DFT results

| Crystal | Case | Functional | Remark | Result |
|---|---|---|---|---|
| bcc Mo(110) / 7.2 C atoms per nm² / hcp Ru(0001) junction | layers listed bottom to top, 14:15 commensurate supercell, up to 1.4% strain, close-packed directions misaligned by 11° between successive crystals | r²SCAN + Landauer transport | this method missed its lab check on sharp joins of pure metals; an idealized interface; a lower structure may exist | specific resistance 1.19 fΩ m²; mean electron reflection probability (incident from the lower Mo) 55.8 %; mean electron reflection probability (incident from the upper Ru) 68.7 %; Landauer conductance per area 0.5215 ×10¹⁵ S/m² |
| AlN | O interstitial (O_i), minimum-energy configuration at every charge state | DD-r²SCAN | not checked against measurements | transition level above valence band (0/-2) 3.81 eV; pressure coefficient of the transition level's height above the valence band (0/-2) 5 meV/GPa; pressure coefficient of the transition level's depth below the conduction band (0/-2) 39 meV/GPa |
| the reaction SiHN(C(CH3)(NCH3))(CH3)* → Me-amd* + SiH* on Ru(10-11) | Me-amd: N,N'-dimethylacetamidinate | optB88-vdW//rev-vdW-DF2 | not checked against measurements | reaction energy (each species adsorbed separately) -0.55 eV |
| amorphous InGaZnO4 (cooled at 270 K/ps) | Zn atom (bonded to 4 O; 3.85 Å from the defect) at an O vacancy (charge +2; the missing O was bonded to 1 In, 1 Ga and 2 Zn; nearest metals In at 2.2 Å, Ga at 2.4 Å, Zn at 2.4 Å, Zn at 2.5 Å and In at 3.6 Å) | r²SCAN | such values missed their lab check; a learned potential made the glass | quadrupole coupling C_Q of ⁶⁷Zn 23.9 MHz; field-gradient asymmetry η 0.29 |
| gaseous Al(OMe)2 | name: dimethoxoaluminium | ωB97M-V without VV10//ωB97X-D3(BJ) | not checked against measurements | mean static electronic polarizability 10.2 Å³ |
| bare W(110) | reaction Mo(NMe2)4 → Mo(NMe2)3* + NMe2* (Mo(NMe2)4 = tetrakis(dimethylamido)molybdenum) at a full inhibitor layer of aniline (bound by aniline → C6H6N* + ½ H2; 2.0 per nm²), less one molecule per cell,, 1.48 nm² cell | r²SCAN+rVV10 | - | reacting Mo-N distance at the transition state 2.80 Å; reacting Mo-W distance at the transition state 2.53 Å; reacting N-W distance at the transition state 2.15 Å |
| gaseous AlMe(NEt2)⁻ | singlet, anion of: (diethylamido)(methyl)aluminium | ωB97X-D3(BJ) | - | zero-point energy 4.714 eV |
| m-phase HfO2(001) contacted on both sides by Ti3AlC(001) | Ti atom (bonded to 2 O at 2.11 to 2.48 Å and 3 Al at 2.75 to 3.00 Å; bonded to the added O; in the electrode's outer plane) at O on C's site (2.1 Å into the electrode from the electrode's outer plane) in a stack | LAK ΔSCF on r²SCAN geometries | atoms' shifts narrowly missed their lab check; one small model of the interface; the stack's own moments are left out | core-level Ti 2p3/2 binding energy (from the Fermi level, calibrated to one measured line) 454.22 eV; core-level Ti 2p binding-energy shift (relative to the mean line inside the electrode without the defect) 0.10 eV |
| transition state of the gas-phase ligand exchange Si(CH3)3(N(CH3)2) + AlH3 → SiH(CH3)3 + AlH2(N(CH3)2) | reaction path with spin multiplicity 1 | ωB97X-D3(BJ) | - | Al-N distance (forming bond) 1.88 Å; Al-N Mayer bond order (forming bond) 0.74 |
| gas-phase ion-pair formation e⁻ + SiHMe2Cl → SiMe2Cl⁺ + H⁻ + e⁻ | - | r²SCAN-D4//ωB97X-D3(BJ) | not checked against measurements | thermochemical threshold energy at 0 K 9.89 eV |
| hydroxyl-covered monoclinic HfO2(-111) with OH densities of 2.3 nm⁻² (terminal) and 2.3 nm⁻² (bridging) | Hf atom (bonded to 4 N, and to 2 O of the surface) of intact adsorbed Hf(NMe2)4, surface concentration Γ = 0.76 nm⁻² | PBEsol ΔSCF on r²SCAN+rVV10 geometries | its lab check passed, but had no case like this; at best metastable, as a reacted form is lower; less sure for a transition metal in a compound | core-level Hf 4f7/2 binding-energy shift (relative to the substrate's own line) -0.38 eV |
| amorphous indium zinc oxide with an atomic In:Zn ratio of 1:1 | In atom (bonded to 5 O; 2.73 Å from the defect) at interstitial H (charge -1; as a hydroxyl; nearest metals In at 2.6 Å, In at 2.6 Å, Zn at 2.7 Å, In at 2.7 Å and Zn at 2.7 Å) | LAK on r²SCAN geometries | such values missed their lab check, which had only other elements; a learned potential made the glass; the structure isn't a minimum in HSE06; it may ionize in a larger cell; metals trap two of the electrons, and in HSE06 such forms are almost never as stable as charge +1; includes a lasting rearrangement of the glass | quadrupole coupling C_Q of ¹¹⁵In 371 MHz |
| Si | complex of Ge at a substitutional site and a Si self-interstitial (Ge_Si–Si_i), defect charge of +2 | r²SCAN | such values missed their lab check; one k-point can split like atoms by about 0.3 eV; the frozen core may make Si's shifts 10 to 20% too large | initial-state Si 2p binding-energy shift from the perfect crystal (mean over 3 atoms 4.9 Å from the defect's centre) 0.43 eV |
| gas-phase reaction AlEt3 + HF → AlEt2F + C2H6 | - | ωB97M-V//PBE0-D3(BJ) | - | reaction enthalpy at 298 K -202.7 kJ/mol; Gibbs energy of reaction at 298 K and 1 bar -207 kJ/mol; Gibbs energy of reaction at 500 K and 1 bar -211 kJ/mol; Gibbs energy of reaction at 700 K and 1 bar -214 kJ/mol |
| a-InGaZnO (In:Ga:Zn = 1:3:6) | Ga atom (bonded to 4 O at 1.84 to 1.89 Å), quenched structure 4, no defects | r²SCAN | such values missed their lab check; a learned potential made the glass | quadrupole coupling C_Q of ⁷¹Ga -7.8 MHz; field-gradient asymmetry η 0.80 |
| MnP-type NiSi | complex of Mn substituting for Ni and a Ni monovacancy (Mn_Ni–V_Ni), at the lowest point of the migration energy curve | r²SCAN | a rival form or path lies close; not checked against measurements | relaxation volume -2.1 Å³ |